- alpha-As2Te3 (C2/m, monoclinic), Sn(Te), Wyckoff letter i, multiplicity 4, bonded to 3 As, mean bond length 2.80 Å: r²SCAN+rVV10 N_unpaired (q = 0) 0.0, N_unpaired (q = -1) 1, N_unpaired (q = -2) 0.0, Sn site-projected magnetic moment inside the PAW augmentation sphere, defect charge -1 0.10 μB
- one Pb adatom on unsupported monolayer graphene bearing a divacancy in the 555-777 configuration, at its adsorption site: r²SCAN+rVV10 (remark: this method missed its lab check) out-of-plane distance from the centre plane of the sheet 2.24 Å
- rutile SnO2 (P42/mnm, tetragonal), Co(Sn): DD-RSH-CAM (remark: this method missed its lab check on levels) full width at half maximum of the emission band at 300 K for electron capture at charge 0 0.70 eV
- isolated neutral As–Ir atom pair, collision treated classically, repulsive wall only, lowest state found, as a function of relative translational energy: scalar-relativistic MP2 (remark: not checked against measurements) momentum-transfer cross section at 100 eV 4.67 Å², momentum-transfer cross section at 300 eV 3.09 Å², momentum-transfer cross section at 1000 eV 1.75 Å², momentum-transfer cross section at 3000 eV 0.975 Å²
- rutile TiO2 with 1 Ti replaced by Dy and 1 interstitial hydrogen in a supercell of 8 formula units, most stable configuration found, cell and ions fully relaxed, P1 symmetry, ideal rutile axes (a ≤ b): r²SCAN+rVV10 (remark: this method missed its lab check; the cell is polar, so this may be a frozen ferroelectric's response; undoped rutile TiO2 comes out much too soft) soft-mode frequency ωs in the a direction 181 1/cm, wavenumber of the soft transverse optical phonon polarised along b 181 1/cm, polar soft-mode frequency ωSM along c 108 1/cm, soft-mode fraction of the ionic dielectric constant along a 0.56, relative contribution of the soft mode to the lattice dielectric constant along b 0.51, soft-mode fraction of the ionic dielectric constant along c 0.28
- amorphous organosilica (SiCOH) with a quarter of its siloxane linkages replaced by Si-CH2-Si (represented by Si32C16O48H32), reaction Si-C + H2 → Si-H + H-C of one molecule with one Si-C bond, minimum over the sampled bonds of this type: rev-vdW-DF2 on r²SCAN+rVV10 geometries (remark: the same calculation in r2SCAN+rVV10 missed its lab check on reaction energies; the glass is a bond-switching model) reaction energy relative to the gas-phase molecule and the pristine glass (negative = exothermic) -0.11 eV
- gaseous AlHEt⁺, singlet, cation of: ethylhydridoaluminium: ωB97X-D3(BJ) zero point energy (ZPE) 1.944 eV
- WCl2(OH)⁺ → Cl⁺ + WCl(OH) in the gas phase: ωB97M-V//ωB97X-D3(BJ) (remark: not checked against measurements; a ground state's spin is unsure) D(0 K) 9.41 eV
- surface reaction NHN_ads → N2_ads + H_ads on single-crystal Ir(211): r²SCAN+rVV10//rev-vdW-DF2 (remark: the same calculation in rev-vdW-DF2 missed its lab check) forward activation barrier from the adsorbed reactant 0.76 eV
- TiCl4 + H2O2 → Ti(OOH)Cl3 + HCl (gas-phase protonolysis): ωB97M-V//ωB97X-D3(BJ) (remark: this method missed its lab check on activation energies) 298 K activation enthalpy for the singlet channel measured from the separated-reactant asymptote 25.7 kJ/mol
- monoclinic ZrO2, Cu(Zr), charge +1, spin 1, about C1 symmetry, nucleus: O with 3 Zr at 2.08 to 2.19 Å and 1 O at 2.30 Å, 4.96 Å from the atom with the most spin: HSE06 (remark: a lower, rearranged state exists) principal component of A(¹⁷O) with the smallest absolute value -3.45 MHz, ¹⁷O principal hyperfine coupling constant (middle by magnitude) -3.90 MHz, ¹⁷O principal hyperfine coupling constant (largest in magnitude) -61.7 MHz, core-polarization contribution to the ¹⁷O isotropic hyperfine coupling constant 16.5 MHz
- clean Mo(110) surface, Si atom (in SiH; bonded to H, and to 4 Mo of the surface) of reacted SiH2 (split into SiH (on Mo) and H (on Mo)), adsorption density 0.89 nm⁻²: r²SCAN+rVV10 (remark: other products may be lower) Si-H bond distance 1.49 Å, distance from Si to the nearest surface Mo atom 2.43 Å, largest Si(adsorbate)–Mo(surface) bond distance 2.92 Å, vertical distance above the highest heavy atom of the adsorbate-free surface 1.8 Å
- thermal ALD of NiAl on Al/Ni-terminated NiAl(110) from Ni(Me-amd)2, then AlH3(N(CH3)3), doses: 10 Pa for 2 s then 100 Pa for 10 s, with 5 s purges, Me-amd: N,N'-dimethylacetamidinate: a mean-field microkinetic model on rev-vdW-DF2 (worse than guessing on published processes) (remark: this model missed its lab check; growth from the precursor alone may be false; the precursor already loosens a ligand as it lands; the model has no sink for the precursor's carbon, so any that stays limits growth; unlimited, CVD-like growth from an endless supply of gas, off the film's composition, with solid C favoured; the amount may depend on the film's assumed reach; the co-reactant alone keeps depositing its own metal) net Al deposition per ALD cycle at 200 °C 1.3e+07 atoms/nm², net Ni deposition per ALD cycle at 200 °C 2000 atoms/nm², net Al deposition per ALD cycle at 300 °C 1.2e+07 atoms/nm², net Ni deposition per ALD cycle at 300 °C 52000 atoms/nm², net Al deposition per ALD cycle at 400 °C 1.1e+07 atoms/nm², net Ni deposition per ALD cycle at 400 °C 68000 atoms/nm²
- reaction of adsorbed N,N'-dimethylacetamidinate with adsorbed N2H4 to give adsorbed N,N'-dimethylacetamidine and adsorbed NH2NH on Cu(111), HMe-amd: N,N'-dimethylacetamidine, Me-amd: N,N'-dimethylacetamidinate: rev-vdW-DF2 (remark: this method missed its lab check) Ea relative to separately adsorbed reactants 0.45 eV
- clean Ru(0001) surface, reaction [C4H9S]* + Hf(NMe2)4 → NMe2* + [C4H9S]Hf(NMe2)3 (Hf(NMe2)4 = tetrakis(dimethylamido)hafnium) at a full inhibitor layer of butanethiol (bound by BuSH → C4H9S* + ½ H2; 5.7 per nm²), less one molecule per cell,, supercell area 1.57 nm², p_gas = 10 Pa: transition-state theory on rev-vdW-DF2//r²SCAN+rVV10 (remark: not checked against measurements; from a constrained structure, not a true saddle; the final products' energy is unknown; with estimated vibrations) log10 of net reaction events per site per second at 150 °C, disregarding competing reactions -58.2, log10 of net reaction events per site per second at 250 °C, disregarding competing reactions -48.4, log10 of net reaction events per site per second at 350 °C, disregarding competing reactions -41.6
- HfCl2(ads) → HfCl(ads) + Cl(ads) on HfN(100) with mixed Hf/N termination: harmonic transition-state theory on r²SCAN+rVV10//rev-vdW-DF2 (remark: the same calculation in rev-vdW-DF2 missed its lab check on barriers) log10 of the forward rate constant in s⁻¹ at 200 °C -1.4, log10 of the forward rate constant in s⁻¹ at 300 °C 1.1, log10 of the forward rate constant in s⁻¹ at 400 °C 2.8
- gas-phase dissociation Zn(acac)2⁺ → Zn(acac)⁺ + acac, acac: acetylacetonato: ωB97M-V//ωB97X-D3(BJ) (remark: not checked against measurements) D(0 K) 3.11 eV
- gas-phase reaction WCl5(OMe2) → WCl5 + Me2O: r²SCAN-D4//PBE0-D3(BJ) (remark: this method missed its lab check; spin-orbit coupling is treated only roughly) bond dissociation enthalpy at 298 K 73.0 kJ/mol
- oxygen vacancy with 2 incorporated hydrogen atoms near the interface of amorphous Al2O3 on amorphous InGaZnO4, 1.4 angstroms inside the Al2O3 (amorphous) from interface 2: HSE06 (remark: one site in one model; not checked against measurements) E_bind(2 H) referenced to free atoms, positive for binding, q = 0 for both initial and final states 4.85 eV
- gas-phase reaction Ti(OMe)4 + SiH4 → TiH(OMe)3 + SiH3(OMe): r²SCAN-D4//PBE0-D3(BJ) (remark: not checked against measurements; the saddle lies below the separated products; a lower saddle may have been missed) single-step enthalpy of the transition state relative to separated reactants at 298 K 45.5 kJ/mol
- alpha-quartz SiO2 (P3221), Cr on Si's site, charge 0, spin 1, about C2 symmetry, nucleus: O with 1 Si at 1.62 Å and 1 Cr at 1.74 Å, 1.74 Å from the atom with the most spin, mean of 2 alike, the higher in isotropic coupling's size of 2 such: DD-PBE0 on HSE06 geometries ¹⁷O isotropic hyperfine coupling constant 2.11 MHz, ¹⁷O axial hyperfine parameter b with A∥ = a + 2b 3.20 MHz, quadrupolar coupling constant χ of oxygen-17 -4.55 MHz, Voronoi spin population of the atom 0.031 electrons
- amorphous 3:1:1 indium-gallium-zinc oxide, O atom (bonded to 4 In; 3.09 Å from the defect) at interstitial H (charge +1; as a hydroxyl; nearest metals In at 2.6 Å, In at 2.7 Å, In at 2.8 Å, Ga at 2.8 Å and In at 3.0 Å): r2SCAN (remark: not checked against measurements; a learned potential made the glass; without the cell's charged background, about 0.2 eV higher per unit of positive charge; with the core hole its sign may differ) O 1s binding energy shift without final-state effects, relative to the O average in the defect-free film 0.24 eV, initial-state contribution to the O 1s binding energy shift, referenced to the same atom with no defect present 0.28 eV
- bare Si0.5Ge0.5(100), with buckled dimers (p(2×2)) versus amorphous SiO2 with 4.1 OH per nm², initial uptake of SiHCl3 with no inhibitor, precursor at 10 Pa: transition-state theory on rev-vdW-DF2//r²SCAN+rVV10 (no better than guessing on published processes) (remark: this method missed its lab check on sticking probabilities; first steps on ideal surfaces, not a film's selectivity; one patch of a glass that a learned potential made; the limits are for a further step that takes 1 s or no time; the slab has a lower form; this approach missed its lab check on selectivity) lower bound of the base-10 logarithm of the relative uptake rate on bare SiGe versus SiO2 at 600 °C 1.2, upper bound of the log10 uptake rate on bare SiGe relative to SiO2 at 600 °C 3.2
- amorphous In-Ga-Zn oxide (In:Ga:Zn = 4:1:1), O atom (bonded to 3 In and 1 Zn; 2.51 Å from the defect) at an O vacancy holding two H (charge +2; as one H on metal and a hydroxyl; the missing O was bonded to 3 In and 1 Zn; nearest metals Zn at 1.9 Å, In at 2.1 Å, In at 2.2 Å, In at 2.4 Å and In at 3.6 Å): HSE06 on r²SCAN geometries (remark: such values missed their lab check; a learned potential made the glass) ¹⁷O QCC (C_Q) 3.50 MHz
- polar o-Hf0.5Zr0.5O2 with 25% of the cations replaced by Ce, no applied stress, random alloy modelled by one Hf12Zr12Ce8O64 SQS, single-domain, axis convention: 1 the longest axis, 3 parallel to P on the fluorite-referenced branch: PBEsol (remark: not checked against measurements; functionals disagree widely) d33 -1.8 pm/V, piezoelectric strain coefficient d33,f of a laterally clamped film, along c -2.29 pm/V
- isolated Co⁰–Co⁰ atom pair, collision: head-on, energy: CM frame, electronic state: lowest found: scalar-relativistic Hartree-Fock (remark: not checked against measurements) apsis of the collision at 10 eV 1.540 Å, apsis of the collision at 30 eV 1.230 Å, apsis of the collision at 100 eV 0.932 Å, apsis of the collision at 300 eV 0.715 Å, apsis of the collision at 1000 eV 0.520 Å, apsis of the collision at 3000 eV 0.3696 Å
- gas-phase ion-pair formation e⁻ + AlH2(NEt2) → AlH2⁻ + NEt2⁺ (rearranged) + e⁻: PBE0-D3(BJ)//ωB97X-D3(BJ) (remark: not checked against measurements) minimum energy thermochemically required for the reaction at 0 K 7.95 eV
- gas-phase bond fission of SiF2(OSiH3) yielding SiF(OSiH3) + F: B2GP-PLYP-D3(BJ)//ωB97X-D3(BJ) (remark: not checked against measurements) bond dissociation energy at 0 K 4.58 eV
- the reaction CH3CH(CH3)NCHCHNC(CH2)CH3* → CH3CH(CH3)NCHCNC(CH2)CH3* + H* on Ni-terminated δ-Ni2Si(100) (axes b < a < c): harmonic transition-state theory on r²SCAN+rVV10//rev-vdW-DF2 (remark: the same calculation in rev-vdW-DF2 missed its lab check on barriers) log10 of the forward rate constant in s⁻¹ at 200 °C 5.3, log10 of the forward rate constant in s⁻¹ at 300 °C 7.0, log10 of the forward rate constant in s⁻¹ at 400 °C 8.2, log10 of the reverse rate coefficient in s⁻¹ per surface site at 300 °C, for unit coverages of the reacting species 7.5, log10 γ at 300 °C, γ = reaction probability per gas-surface collision 0.0
- a-Si3N4 with 4.3 NH2/nm² and 4.3 NH/nm², (ethylcyclopentadienyl)(pyrrolyl)ruthenium adsorbed on a full inhibitor layer of acetic acid (bound by AcOH + NH2* → C2H3O2* + NH3; 4.3 per nm²), slab cell with a surface area of 1.16 nm²: optB88-vdW//r²SCAN+rVV10 (remark: not checked against measurements; one patch of a glass that a learned potential made; the slab has a lower form) molecular adsorption energy, E(surface + molecule) − E(surface) − E(molecule) -1.05 eV
- gas-phase reaction Nb(NtBu)(NEt2)3 → Nb(NtBu)H(NEt2)2 + EtN=CHMe: ωB97M-V//PBE0-D3(BJ) (remark: not checked against measurements) enthalpy change of the reaction at 298 K 157.9 kJ/mol, Gibbs energy change on reaction at 298 K and 1 bar 99 kJ/mol, Gibbs energy change on reaction at 500 K and 1 bar 56 kJ/mol, Gibbs energy change on reaction at 700 K and 1 bar 13 kJ/mol
- amorphous InGaZnO4 (cooled at 3 K/ps), O atom (bonded to 3 Ga and 1 Zn; 3.21 Å from the defect) at an O vacancy (charge 0; the missing O was bonded to 1 Ga and 3 Zn; nearest metals Ga at 1.6 Å, Zn at 1.8 Å, Zn at 1.8 Å, Zn at 3.1 Å and Ga at 3.4 Å): r2SCAN (remark: not checked against measurements; a learned potential made the glass; with the core hole its sign may differ) O 1s binding energy shift without final-state effects, relative to the O average in the defect-free film 0.47 eV, initial-state contribution to the O 1s binding energy shift, referenced to the same atom with no defect present -0.09 eV